DFT results

According to PBEsol on HSE06 geometries, the Mn_Ga–V_N complex in gallium(III) nitride (charge +1, spin 2, about Cs symmetry, nucleus: Ga with 4 N at 1.94 to 1.98 Å, 3.19 Å from the atom with the most spin, mean of 2 alike) (remark: the isotropic part lacks core polarization) has a ⁶⁹Ga isotropic hyperfine coupling of 19.8 MHz and an anisotropic part (A∥ − a_iso)/2 of the ⁶⁹Ga hyperfine interaction of 1.48 MHz.

According to PBEsol on HSE06 geometries, the In_Ga–Mg_Ga complex in β-gallia in C2/m (charge +1, spin 1, on the Ga site with 6 O at a mean 2.00 Å and the Ga site with 6 O at a mean 2.00 Å, about C1 symmetry, nucleus: Ga with 4 O at 1.81 to 1.91 Å, 3.65 Å from the atom with the most spin) (remark: the isotropic part lacks core polarization) has a ⁶⁹Ga isotropic hyperfine coupling of -32.5 MHz and an anisotropic part (A∥ − a_iso)/2 of the ⁶⁹Ga hyperfine interaction of 0.97 MHz.

At the DD-PBE0 on HSE06 geometries level, the Sn_Ga–V_Ga complex in gallium(III) arsenide (charge 0, spin 1, about Cs symmetry, nucleus: Ga with 4 As at 2.44 to 2.47 Å, 4.58 Å from the atom with the most spin, mean of 2 alike) (remark: probably depends on the cell's size; the isotropic part lacks core polarization) shows a ⁶⁹Ga isotropic hyperfine coupling of -14.0 MHz and an anisotropic part (A∥ − a_iso)/2 of the ⁶⁹Ga hyperfine interaction of 1.10 MHz.

According to PBEsol on HSE06 geometries, the V_P–Hᵢ complex in gallium(III) phosphide (charge +1, spin 1/2, about Cs symmetry, nucleus: Ga with 3 P at 2.31 to 2.32 Å, 4.03 Å from the atom with the most spin, mean of 2 alike) (remark: this charge is never the stable one; the isotropic part lacks core polarization) has a ⁶⁹Ga isotropic hyperfine coupling of 66.9 MHz and an anisotropic part (A∥ − a_iso)/2 of the ⁶⁹Ga hyperfine interaction of 18.5 MHz.

According to DD-PBE0 on HSE06 geometries, the Ga_Si–Crᵢ complex in elemental silicon (charge +1, spin 2, about Cs symmetry, nucleus: Ga with 4 Si at 2.33 to 2.54 Å and 1 Cr at 2.46 Å, part of the defect, 2.46 Å from the atom with the most spin) (remark: the isotropic part lacks core polarization) has a ⁶⁹Ga isotropic hyperfine coupling of -16.6 MHz and an anisotropic part (A∥ − a_iso)/2 of the ⁶⁹Ga hyperfine interaction of -5.60 MHz.

At the r²SCAN on HSE06 geometries level, the Ga_Si–Si_C complex in 4H-carborundum in P6₃mc (4H polytype, charge 0, spin 1/2, on the hexagonal site of Si and the quasi-cubic site of C, about Cs symmetry, nucleus: Ga with 3 C at 1.95 to 1.96 Å and 1 Si at 2.29 Å, part of the defect, 2.29 Å from the atom with the most spin) (remark: the isotropic part lacks core polarization; in a test radical the isotropic part was over 25% off the all-electron value) shows a ⁶⁹Ga isotropic hyperfine coupling of -61.2 MHz and an anisotropic part (A∥ − a_iso)/2 of the ⁶⁹Ga hyperfine interaction of 72.2 MHz.